Computed values

Q: What does rev-vdW-DF2//r2SCAN+rVV10 give for the reaction Y(CH3)* + 2 F* → YF2(CH3)(g) at the added Y atom (originally bonded to 6 F) on YF3(010) plus one YF3 unit (1.66 nm² surface cell) (remark: not checked against measurements)?
A: The energy required for desorption of the etch product is 2.92 eV.

Task: estimate the rev-vdW-DF2//r2SCAN+rVV10 result for the reaction Zr(tfac)3* + F* → Zr vacancy + ZrF(tfac)3(g) (tfac = trifluoroacetylacetonate) at a top Zr atom (originally bonded to 6 F) on (100) face of β-ZrF4 (1.54 nm² surface cell) (remark: not checked against measurements; a state may be metastable; crowded by its periodic images).
Answer: energy required for desorption of the etch product 2.61 eV

Q: What does r2SCAN+rVV10 give for the reaction Zr(acnac)* + 3 F* → Zr vacancy + ZrF3(acnac)(g) (acnac = 4-iminopent-2-en-2-olate) at a top Zr atom (originally bonded to 6 F; already out on the surface, 6.4 Å from its lattice site) on fluorinated m-ZrO2(-111) with 18.0 F/nm² (with surface reconstruction, 1.33 nm² surface cell) (remark: not checked against measurements; includes a rearrangement of the surface; the surface has many rebuilt forms, and lower ones may exist; the surface is metastable, as it has a lower form)?
A: The energy required for desorption of the etch product is 3.34 eV.

Task: estimate the r2SCAN+rVV10 result for the reaction SnH3* + F* → Sn vacancy + SnH3F(g) at a top Sn atom (originally bonded to 6 F) on SnF4(001) facet (1.65 nm² surface cell) (remark: not checked against measurements; a state may be metastable).
Answer: energy required for desorption of the etch product 3.64 eV